{"compound": "Pb4Te3I2", "space_group": "C2/m, no. 12", "method": "r²SCAN shifted to the HSE06 gap + spin-orbit coupling", "n(0)": 4.03, "ε_inf": 16.3, "refractive index n (λ = 589 nm)": 4.15, "long-wavelength Δn": 0.728, "birefringence at 589 nm": 0.547, "direct absorption edge (α = 1 μm⁻¹) [eV]": 0.84}
{"compound": "SnSe", "space_group": "I4mm", "observed": "SnSe (orthorhombic, Pnma): hole mass = 0.15 m_e (density-of-states)", "method": "r²SCAN+rVV10", "electron effective mass for density of states calculations [m0]": 1.2, "effective density of states for electrons at T = 300 K [cm⁻³]": 3.5e+19, "energy separation between the two lowest conduction bands [eV]": 0.84, "hole mass [m0]": 0.15, "hole density-of-states effective mass [m0]": 1.0, "VB effective density of states at 300 K [cm⁻³]": 2.7e+19}
{"compound": "TiTaCo2Ir2Zn2", "space_group": "P-4m2", "method": "r2SCAN", "average Bader charge of Ti [e]": 1.51, "average Bader charge of Ta [e]": 1.46, "average Bader charge of Co [e]": -0.20, "average Bader charge of Ir [e]": -1.59, "average Bader charge of Zn [e]": 0.30}
{"compound": "La9YSn2", "space_group": "P4/mmm, no. 123", "method": "r2SCAN", "smallest lanthanum–lanthanum separation d_min [Å]": 3.56, "nearest-neighbour La–Sn distance [Å]": 3.57, "nearest-neighbour La–Y distance [Å]": 3.61}
{"compound": "epsilon1-tricopper germanide", "method": "r2SCAN", "EFG tensor eigenvalue Vzz for Ge [×10²¹ V/m²]": 1.90, "η of the EFG at Ge": 0.59, "absolute value of the nuclear quadrupole coupling constant of germanium [MHz]": 8.99, "highest Ge NQR frequency [MHz]": 1.45}
{"compound": "LiZr3Se6", "space_group": "P-3m1, no. 164", "method": "r²SCAN+rVV10", "Fermi-level density of states [per eV per atom]": 0.29}
{"compound": "Mg4Pd2Zn3", "space_group": "P-3m1, no. 164", "method": "r2SCAN", "Bader volume averaged over Mg sites [Å³]": 5.9, "Bader volume averaged over Pd sites [Å³]": 29.0, "Bader volume averaged over Zn sites [Å³]": 21.3}
{"compound": "AgTe2Se", "space_group": "R3m, no. 160", "method": "r²SCAN+rVV10", "unscreened free-electron (Drude) plasma energy [eV]": 6.39, "lowest of the three principal unscreened plasma energies [eV]": 6.02, "lowest bulk plasmon energy [eV]": 6.44, "−Re(ε)/Im(ε) at a wavelength of 633 nm": 1.4, "solar absorptance of an opaque sample [%]": 20, "visible transmittance T_vis at a film thickness of 10 nm [%]": 16}
{"compound": "Mg8Ag6Al", "space_group": "R-3", "method": "r2SCAN", "ΔEf [eV/atom]": -0.11}
{"compound": "CaPt2Sb2", "space_group": "P21/m, no. 11", "method": "HSE06", "calculated band-gap energy [eV]": 0.00}
{"compound": "Zr2CoP", "space_group": "P21/m", "method": "r2SCAN", "resistivity × MFP, worst axis [×10⁻¹⁶ Ω m²]": 29.1}
{"compound": "Ca3Ni3Cu", "space_group": "Cmcm, no. 63", "method": "r2SCAN", "number of electrons in occupied 3d states per Ni atom": 9.1, "mean energy of the filled nickel 3d states measured from the Fermi level [eV]": -1.50, "number of electrons in occupied 3d states per Cu atom": 9.8, "mean energy of the filled copper 3d states measured from the Fermi level [eV]": -2.92}
{"compound": "C7H7BBr2O4", "space_group": "P-1, no. 2", "method": "r²SCAN+rVV10", "number of electrons in occupied 2p states per O atom": 4.9, "oxygen 2p band centre (filled states only, valence band top at zero) [eV]": -4.00, "number of electrons in occupied 4p states per Br atom": 5.0, "bromine 4p band centre (filled states only, valence band top at zero) [eV]": -2.10}
{"compound": "Zr2CP", "space_group": "P63/mmc", "method": "r2SCAN", "mean atomic volume [Å^3/atom]": 15.8}
{"compound": "MoCoAs", "space_group": "Pnma, no. 62", "method": "r2SCAN", "calculated band-gap energy [eV]": 0.00}
{"compound": "NaSb3O4Br2", "space_group": "Amm2, no. 38", "method": "HSE06", "calculated band-gap energy [eV]": 2.44}
{"compound": "Hf9W4As", "space_group": "P63/mmc, no. 194", "method": "r2SCAN", "mean atomic volume [Å^3/atom]": 20.2}
{"compound": "NiBi (nickel bismuthide)", "space_group": "Cmcm, no. 63", "method": "r2SCAN", "resistivity × MFP, worst axis [×10⁻¹⁶ Ω m²]": 11.7}
{"compound": "Hf4Fe3Cu", "space_group": "P4/mmm, no. 123", "method": "r2SCAN", "absorptive part of the interband relative permittivity at 0.5 eV": 59, "absorptive part of the interband relative permittivity at 0.75 eV": 41, "absorptive part of the interband relative permittivity at 1 eV": 34, "absorptive part of the interband relative permittivity at 1.25 eV": 24, "absorptive part of the interband relative permittivity at 1.5 eV": 18, "absorptive part of the interband relative permittivity at 2 eV": 17}
{"compound": "PbU2Se5", "space_group": "P21/c", "observed": "PbU2Se5 (orthorhombic): density = 8.65 g/cm³ (experimental density)", "method": "r²SCAN+rVV10", "hull distance [meV/atom]": 0.0, "cohesion energy [eV/atom]": 4.89, "mass per unit volume [g/cm^3]": 8.63, "formation energy with SOC [eV/atom]": -1.283}
{"compound": "Sr2TmReO6", "space_group": "Fm-3m", "method": "r2SCAN", "absorptive part of the interband relative permittivity at 0.5 eV": 1.1, "absorptive part of the interband relative permittivity at 0.75 eV": 0.26, "absorptive part of the interband relative permittivity at 1 eV": 0.08, "absorptive part of the interband relative permittivity at 1.25 eV": 0.01, "absorptive part of the interband relative permittivity at 1.5 eV": 0.00, "absorptive part of the interband relative permittivity at 2 eV": 0.00}
{"compound": "Ca2AlGeP", "space_group": "P21/m, no. 11", "method": "r²SCAN + spin-orbit coupling", "valence-band spin splitting [meV]": 0.00, "k-linear spin-splitting coefficient of the valence band [eV Å]": 0.00, "spin-splitting energy ΔE (CB) [meV]": 0.00, "linear spin-splitting coefficient of the conduction band [eV Å]": 0.00}
{"compound": "GdY2Mg3HgAl2", "space_group": "Amm2, no. 38", "method": "r2SCAN", "nearest-neighbour Mg–Al distance [Å]": 2.86, "nearest-neighbour Mg–Hg distance [Å]": 2.88, "nearest-neighbour Y–Hg distance [Å]": 3.13, "nearest-neighbour Gd–Hg distance [Å]": 3.15}
{"compound": "Y2HfO5", "space_group": "P21/c, no. 14", "method": "r²SCAN shifted to the HSE06 gap", "index of refraction at 33° to the a-axis for a wavelength of 589 nm": 1.99, "refractive index n along [010] at λ = 589 nm": 2.00, "refractive index at 48° from [001] at a wavelength of 589 nm": 2.03}